DFT results

Task: estimate the HSE06+BSE result for B1 S1 (P-3m1, no. 164).
Answer: median photon energy of the optical transitions 6.899 eV

Task: estimate the rev-vdW-DF2 result for Cl2 Sr1 (P-3m1, no. 164).
Answer: formation energy from the elements -2.62 eV/atom
When Cl2 Sr1 (cubic, Fm-3m) is measured, the formation enthalpy is -828.9 kJ/mol, or -2.864 eV/atom (298 K).

Q: What does LDA (VWN) give for Al2 Ir1 (Fm-3m, no. 225)?
A: The electronic density of states near the Fermi level (within about 0.2 eV) is 0.417 states/eV per atom and the mean Fermi speed is 8.478 10⁵ m/s.

Q: What does BEEF-vdW give for Ge1 O4 Sc2 (Fd-3m, no. 227) (under 16 GPa)?
A: The volume per atom is 12.3 Å³/atom.

Task: estimate the HSEsol result for Co1 Ir2 Nb1 (P4/mmm, no. 123) (remark: doubtful: it includes the strain energy of another functional's geometry).
Answer: relative energy E_rel (reference: Cmcm structure) -5.66 meV per atom

Q: What does DFT (PBEsol) give for Ag3 S1 Se3 Ta1 (R3m, no. 160) (ε_biax = +2% in the (11-20) plane)?
A: The m_e* is 0.43 m_e.

Task: estimate the r2SCAN meta-GGA result for Cd1 Pd3 (Pm-3m, no. 221) (with the lattice vectors of Pd3In) (remark: doubtful).
Answer: mean Fermi speed 3.378 10⁵ m/s

Task: estimate the rSCAN result for YFeGa (P4/nmm) (+2% biaxial strain in the (110) plane).
Answer: volume per atom 19.5 Å³/atom

Task: estimate the DFT (PBEsol) result for TiNbZn4 (F-43m).
Answer: electronic density of states near the Fermi level (within about 0.2 eV) 1.108 states/eV per atom

Q: What does r2SCAN meta-GGA give for Mg4 O7 Zn3 (R3m, no. 160)?
A: The hole effective mass m_h* harmonically averaged over directions is 1.256 m_e and the relative energy taking the R-3m atomic ordering with 14% unlike-species pairs as zero is -0.965 meV per atom.

Q: What does v2-sregTM give for Co1 Ir1 Rh1 V1 (Pmmm, no. 47) (under 2 GPa)?
A: The electronic density of states near the Fermi level (within about 0.2 eV) is 0.552 states/eV per atom and the mean Fermi speed is 4.305 10⁵ m/s.

Q: What does MACE-MPA-0 (machine-learned potential) give for ordered SrBaSi0.5Ge0.5 (Imma, no. 74)?
A: The formation energy from the elements is -0.29 eV/atom.